First-principles data

1. w-AlN, hafnium substitutional on aluminum paired with a magnesium substitutional on aluminum, charge -1, spin 1/2, about Cs symmetry, nucleus: Mg with 4 N at 2.01 to 2.07 Å, part of the defect, 3.11 Å from the atom with the most spin: r²SCAN on HSE06 geometries (remark: the isotropic part lacks core polarization) isotropic HFCC of magnesium-25 0.08 MHz, axial component b of the ²⁵Mg hyperfine tensor (A_∥ = A_iso + 2b) -0.04 MHz
2. MgO (Fm-3m), palladium substitutional on magnesium, charge -1, spin 1/2, about D4h symmetry, nucleus: Mg with 6 O at 1.92 to 2.13 Å, 4.3 Å from the atom with the most spin, mean of 2 alike: HSE (remark: the isotropic part lacks core polarization) isotropic HFCC of magnesium-25 0.48 MHz, axial component b of the ²⁵Mg hyperfine tensor (A_∥ = A_iso + 2b) -0.03 MHz
3. monoclinic HfO2 (P21/c), carbon substitutional on oxygen paired with a magnesium substitutional on hafnium, charge -1, spin 1/2, on the O site with 3 Hf at a mean 2.08 Å, about C1 symmetry, nucleus: Mg with 6 O at 2.10 to 2.30 Å and 1 C at 2.34 Å, part of the defect, 2.34 Å from the atom with the most spin: PBEsol on HSE06 geometries (remark: this charge is never the stable one; the isotropic part lacks core polarization) isotropic HFCC of magnesium-25 -1.22 MHz, axial component b of the ²⁵Mg hyperfine tensor (A_∥ = A_iso + 2b) -0.34 MHz
4. β-Si3N4, magnesium substitutional on silicon paired with a titanium substitutional on silicon, charge -1, spin 1/2, about C1 symmetry, nucleus: Mg with 4 N at 1.93 to 2.02 Å, part of the defect, 2.02 Å from the atom with the most spin: HSE (remark: the isotropic part lacks core polarization) isotropic HFCC of magnesium-25 2.75 MHz, axial component b of the ²⁵Mg hyperfine tensor (A_∥ = A_iso + 2b) -0.17 MHz